Sc2MnNi3 [Cmmm] | MS-B86bl | net magnetic moment 0.72 μB per atom
L21 TiCo₂Al, [001] axis strained by +3%, remaining dimensions unchanged | LDA | net magnetic moment 0.07 μB per atom [lab value: unstrained TiCo2Al (L2_1, Fm-3m): saturation moment per atom 0.175 μB]
trigonal SrFe₂Se₆ [P3̄1m, No. 162], 1 GPa | LDA (remark: doubtful: the cells may differ in a second way, such as a distortion that only some of them made, so their differences needn't come from the stated change) | net magnetic moment 0.21 μB per atom
tetragonal NpRh₂Ge₂ [I4/mmm, No. 139], ε_biax = +1% in the (110) plane | r2SCAN | net magnetic moment 0.87 μB per atom
orthorhombic Hf₄Ru₃Co [Pmmm, No. 47], ε_biax = +1% in the (001) plane | LDA | net magnetic moment 0.00 μB per atom
RhNi7 [Fm-3m], -2.4% biaxial strain in the (001) plane, other dimensions held | PBEsol | net magnetic moment 0.61 μB per atom
orthorhombic Fe₃Pd₂Ni [Imma, No. 74], (001) plane strained biaxially by +1.6%, remaining dimensions unchanged | PBEsol | net magnetic moment 1.64 μB per atom
tetragonal CoNi₂Sn [P4/mmm, No. 123], using the RhNi₂Sn cell parameters | r2SCAN | net magnetic moment 0.49 μB per atom
monoclinic Mo₄ReS₉Te [Cm, No. 8] | HSE03 | net magnetic moment 0.04 μB per atom
K2FeSe2 [Ibam] | LDA | net magnetic moment 0.80 μB per atom
monoclinic LiFeI₄ [P2/m, No. 10], ferromagnetic (100) planes stacked antiferromagnetically | rev-vdW-DF2 (remark: doubtful: a label or description may not fit the structure that was computed) | net magnetic moment 0.00 μB per atom
Cr11Si5 [Pm-3m] | MS-PBEl (remark: doubtful) | net magnetic moment 0.62 μB per atom
hexagonal MoIr₃Co₂ [P6̄m2, No. 187] | PBEsol+SOC | net magnetic moment 0.61 μB per atom
trigonal NdAlSi₂ [P3̄m1, No. 164] | BLYP+U+SOC | net magnetic moment 0.76 μB per atom
rhombohedral Ba₆Ni₅O₁₅ [R32, No. 155], 6 GPa | BEEF-vdW | net magnetic moment 0.08 μB per atom
Co12Cu3Pd [P-6m2] | TASK | net magnetic moment 1.38 μB per atom
Ni7Ge [Fm-3m] | SCAN+rVV10 | net magnetic moment 0.49 μB per atom
trigonal TiCrMo₂C₂N₂ [P3̄m1, No. 164] | optPBE-vdW | net magnetic moment 0.10 μB per atom
cubic PuS [Pm3̄m, No. 221] | PBEsol | net magnetic moment 2.90 μB per atom
monoclinic Na₂ScCrO₄ [P2/m, No. 10] | optB88-vdW | net magnetic moment 0.38 μB per atom
cubic VCd₃ [Pm3̄m, No. 221] | r2SCAN (remark: not the ground state) | net magnetic moment 0.76 μB per atom
Mn4SnSb3 [P-6m2], spins parallel | r2SCAN | net magnetic moment 1.83 μB per atom
cubic Cs₂CrBr₆ [Fm3̄m, No. 225], +2% [110] uniaxial strain | HSE06 | net magnetic moment 0.22 μB per atom
tetragonal FeCo₃Al₂ [P4/mmm, No. 123], [001] axis strained by +1%, remaining dimensions unchanged | MGGAC | net magnetic moment 0.89 μB per atom
orthorhombic Ti₂VIr₂CoAl₂ [I222, No. 23] | r2SCAN | net magnetic moment 0.50 μB per atom
tetragonal VAl₂Fe [I4/mmm, No. 139] | PBEsol | net magnetic moment 0.82 μB per atom
orthorhombic Mn₅B₆ [Cmmm, No. 65], FM ordering | r2SCAN | net magnetic moment 1.02 μB per atom
orthorhombic BaEuAg₂Cu₂Ge₄ [C222, No. 21] | HISS | net magnetic moment 0.70 μB per atom
monoclinic K₃CeAs₂S₈ [P2₁/c, No. 14], using the K₃CeP₂S₈ cell parameters | r2SCAN | net magnetic moment 0.07 μB per atom
tetragonal Mn₃PdNi₄ [I4/mmm, No. 139] | r2SCAN | net magnetic moment 1.67 μB per atom
Sr2CrNbO6 [Fm-3m], spins ferromagnetic | HSE06 | net magnetic moment 0.30 μB per atom
tetragonal GdCo₂Ge₂ [I4/mmm, No. 139], +3% shear deformation between [001] and [100] | PBEsol | net magnetic moment 0.00 μB per atom